Computed values

HfTi₂N₃ [No. 71] / PBEsol / energy of mixing from HfN and TiN in the Fm-3m structure 22.88 meV/atom / Poisson's ratio (Hill average) 0.239 / longitudinal speed of sound in a polycrystal 7.803 km/s / transverse speed of sound in a polycrystal 4.569 km/s / elastic Debye temperature 698.5 K